Computed values

Formula; Space group; Case; Functional; d_min(Pt–P), q = -2 [angstrom]; Pt displacement from the ideal lattice site, charge state -2 [angstrom]
ordered In0.5Al0.5P; P-4m2; platinum incorporated on the indium sublattice; DD-RSH-CAM; 2.34; 0.03